DFT results

Within RPBE at r²SCAN's lattice, lithium in an interstitial position (Li_i) in zinc-blende GaAs [F-43m] (charge +1, Td symmetry) is found to have a mean bond length d_Li–As from the defect Li to its 4 nearest As atoms (64-atom host supercell, 1×1×1 k-mesh) of 2.507 angstrom.